When KEuPO<sub>4</sub> (Pnma) is calculated with r2SCAN, the elastic stiffness constant C<sub>11</sub> is 130 GPa, the elastic stiffness constant C<sub>12</sub> is 42.3 GPa, the elastic stiffness constant C<sub>13</sub> is 40.2 GPa, the elastic stiffness constant C<sub>22</sub> is 122 GPa, the elastic stiffness constant C<sub>23</sub> is 45.0 GPa and the elastic stiffness constant C<sub>33</sub> is 125 GPa.
We ran r²SCAN+rVV10 on Ca<sub>2</sub>Y<sub>3</sub>Se<sub>6</sub> (C2/m) and found that its interband part of Im ε(ω) at a photon energy of 3 eV is 0.44 and its interband part of Im ε(ω) at a photon energy of 5 eV is 5.7.
We ran r2SCAN on Mg3IrPd2In3 (P-62m) and found that its density of states at the Fermi energy including spin-orbit interaction is 0.34 per eV per atom.
We ran r2SCAN on Mg<sub>2</sub>Zn<sub>5</sub>Ga<sub>4</sub> (Immm) and found that its interband part of Im ε(ω) at a photon energy of 0.5 eV is 108, its interband part of Im ε(ω) at a photon energy of 0.75 eV is 99, its interband part of Im ε(ω) at a photon energy of 1 eV is 80, its interband part of Im ε(ω) at a photon energy of 1.25 eV is 63, its interband part of Im ε(ω) at a photon energy of 1.5 eV is 54 and its interband part of Im ε(ω) at a photon energy of 2 eV is 41.